Calculated properties

1. B3 BeTe: HSE06 (remark: doubtful: it includes the strain energy of another functional's geometry) formation energy -0.49 eV per atom
2. monoclinic LaCuSnS3 (space group No. 11): HSE06 formation energy -1.21 eV per atom